Simulation summary

1. ZrGeTe (#129), r2SCAN lattice parameters and atomic positions: HSE06 hybrid DFT ⟨vF⟩ 8.45 ×10⁵ m/s